{"compound": "gas-phase dissociation Sn(vinyl) → Sn + C2H3", "method": "CCSD(T)//ωB97X-D3(BJ)", "remark": "not checked against measurements; an atom's spin-orbit lowering may be too small", "D_0 [eV]": 2.63}
{"compound": "the gas-phase dissociation SiCl(OSiH3) → Si(OSiH3) + Cl", "method": "B2GP-PLYP-D3(BJ)//ωB97X-D3(BJ)", "remark": "not checked against measurements", "D_0 [eV]": 4.60}